Simulation summary

r²SCAN run on NbCo2B in P21/c, #14 finished: largest local spin moment inside an integration sphere = 1.28 Bohr magnetons, energy change from the most favourable altermagnetic order to the most favourable competing order = -11 meV per magnetic atom
r2SCAN+U shifted to the HSE06 gap run on Ca2FeWO6 in P1, #1 finished: theoretical absorption onset energy minus bandgap = 0.17 eV, threshold energy for direct absorption of 10 per micrometer = 2.50 eV, direct absorption coefficient at 589 nm = 0.00 per μm, theoretical maximum power conversion efficiency of a 0.5 μm thick solar cell from direct absorption = 13.1 %
r²SCAN run on Ca2Pt4CuAl3 in P-4m2, #115 finished: interband imaginary permittivity ε″ at 3 eV = 8.8, interband imaginary permittivity ε″ at 5 eV = 5.9
r²SCAN run on NbVSi2As2 in P4mm finished: average partial charge on niobium by Bader partitioning = 1.14 e, average partial charge on vanadium by Bader partitioning = 1.04 e, average partial charge on silicon by Bader partitioning = -0.38 e, average partial charge on arsenic by Bader partitioning = -0.71 e
HSE run on BiCoO(AsO4) in P-1, #2 finished: max abs(m) in Co atomic spheres = 2.62 Bohr magnetons
r²SCAN run on BaSrPuO6 in P312, #149 finished: mean Ba Bader volume = 27.4 Å³, mean Sr Bader volume = 17.6 Å³, mean Pu Bader volume = 12.6 Å³, mean O Bader volume = 17.7 Å³
r²SCAN run on ScZr3Al8 in P3m1 finished: 3d orbital population per Sc atom (occupied states) = 1.9, occupied Sc 3d band centre relative to EF = -1.49 eV, 4d orbital population per Zr atom (occupied states) = 3.2, occupied Zr 4d band centre relative to EF = -1.68 eV, 3p orbital population per Al atom (occupied states) = 2.3, occupied Al 3p band centre relative to EF = -3.60 eV
r²SCAN run on Na5NiO2S in P4/mmm, #123 finished: absolute value of the nuclear quadrupole coupling constant of oxygen = 2.56 MHz, highest O NQR frequency = 0.762 MHz, EFG Vzz (S) = -0.38 ×10²¹ V/m², EFG asymmetry (S) = 0.54, absolute value of the nuclear quadrupole coupling constant of sulfur = 0.633 MHz, highest S NQR frequency = 0.332 MHz
r²SCAN run on Cu2Au3Zn4 in C2/m, #12 finished: colour parameter L* = 86, a* (CIELAB colour) = 0.00, b* value = 5, CIELAB chroma C* = 5
r2SCAN+rVV10 run on KLiPbCl6 in P312, #149 finished: hole effective mass in the ab plane = 8.1 m_e, hole mass parallel to the c-axis = 10 m_e
HSE run on Ra4PbF10 in R-3m, #166 finished: theoretical energy band gap = 6.16 eV
r²SCAN run on Cs4B9S9 in P-1, #2 finished: valence-band separation Ev1 − Ev2 = 0.00 eV